DFT results

* NV [P-6m2], vacancy-assisted Os migration, substituting for V, as a complex with a vacant V site: PBEsol on r²SCAN geometries (remark: not checked against measurements) E_b(solute–vacancy), with E_b > 0 for attraction 0.58 eV
* aqueous-phase reaction of Si(OH)3-OH with F⁻ that breaks the Si–O bond, etchant at 1 mol/L, no additional explicit waters, associative path: PBE0-D3(BJ)/SMD//B3LYP-D4 (remark: this method missed its lab check; the change with temperature is unreliable; with so few waters the barrier may be far off) log10(k_Eyring/s⁻¹) per bond at 80 °C with 1 mol/L etchant 4.0
* 4H-CSi, O at the C position neighboring Ge at the Si position (O(C)–Ge(Si)), lowest-energy configuration for each charge state: r²SCAN (remark: not checked against measurements) P_min (q = 0), lowest principal value of the elastic dipole tensor P_ij (P > 0 for expansion) -4.6 eV, second-largest principal component of the elastic dipole tensor for charge state 0 (positive if the defect expands the lattice) 7.1 eV, largest eigenvalue of the defect force-dipole tensor at charge 0 (positive when the defect expands the lattice) 20.2 eV
* Ti2AlC [P63/mmc], MAX-phase structure, in shear on (0001) along [1-100], other stresses relaxed: r²SCAN strain perpendicular to the slip plane at a shear strain of 12.2% 1.2 %, strain perpendicular to the slip plane at a shear strain of 12.7% 1.2 %, strain perpendicular to the slip plane at a shear strain of 13.1% 1.2 %, strain perpendicular to the slip plane at a shear strain of 14% 1.3 %
* antimonselite (Sb2Se3), Pd at an interstitial site (Pd(i)), Δμ_i = 0 for all elements, relative to the elemental phases: r²SCAN+rVV10 with HSE06 band edges (remark: a lower state may be missing; not checked against measurements) formation energy (E_F = E_g/2) 0.41 eV, most stable charge state with the Fermi level at midgap 0.00 e
* α-cristobalite SiO2(101) slab bearing 4.9 single silanols (≡Si-OH) per square nanometer of surface, band of the O-H stretch of weakly hydrogen-bonded OH bonded to Si (the lower in wavenumber of 2 such; 2 modes per cell) at the reacting site before the step O-H* + HfCl4 → O-HfCl3* + HCl, in-plane cell area of 1.6 nm²: PBEsol (remark: not checked against measurements) IR intensity per cell with the field normal to the surface 30 km/mol
* beta-N4Si3, N-site vacancy neighboring P at the Si position (V(N)–P(Si)), 3-fold Si-coordinated N site, mean distance 1.74 Å, total magnetic moment 1 μB for q = +1 and 0 μB for q = 0: r²SCAN (remark: one charge is never the lowest (negative U); such barriers missed their lab check, and real ones can be far lower) Marcus barrier height for hole trapping at the defect with charge 0 0.00 eV
* adsorbate-free Mo(110), band of the skeletal bend at B bonded to two F and Mo (the higher in wavenumber of 2 such; one mode per cell) at the reacting site before the step F* + BF2* → BF3 (earlier: BF3 dissociates at its bond to F), in-plane cell area of 1.1 nm²: rev-vdW-DF2 (remark: not checked against measurements) IR intensity per cell with the field normal to the surface 8.2 km/mol
* clean rutile-type GeO2(110), etch step *GeCl + HCl(g) → *GeCl-Cl + H (on 1 O) (HCl splitting its H-Cl bond; once the site has reacted with 1 HCl), simulation cell of 1.07 nm²: RPBE//r²SCAN+rVV10 (remark: not checked against measurements; other bonds change too; sensitive to the slab's thickness) reaction energy from separated reactants to product -0.51 eV
* hexagonal La2O3 [P-3m1], Zn at the La position (Zn(La)), charge -2, spin 1/2, about Cs symmetry, nucleus: La with 7 O at 2.39 to 2.73 Å, 5.54 Å from the atom with the most spin: r²SCAN on HSE06 geometries (remark: this charge is never the stable one) site spin magnetisation (Voronoi-cell integration) 0.004 electrons
* first intermediate in the aqueous cleavage of the Si-C bond of Si(OH)3-CH3 (a cluster model of a low-k organosilicate) by acid hydrolysis with H3O⁺, 6 further explicit waters, etchant at 1 mol/L, dissociative path; at this point: with the bond broken and nothing in its place: B3LYP-D4/C-PCM internuclear distance of the scissile Si–C bond to the leaving group 2.964 Å
* HfO4Zr [Pc], O-site vacancy neighboring Sc at the Hf position (V(O)–Sc(Hf)), polar orthorhombic phase, Hf and Zr in alternate (001) planes, charge 0, spin 1/2, on the O site with 2 Hf and 1 Zr at a mean 2.11 Å, about C1 symmetry, nucleus: Zr with 6 O at 2.02 to 2.22 Å, with the most spin: r²SCAN on HSE06 geometries (remark: the isotropic part is numerically unsure by about 3 MHz; the isotropic part lacks core polarization; in a test radical the isotropic part was over 25% off the all-electron value) isotropic ⁹¹Zr HFCC -68.0 MHz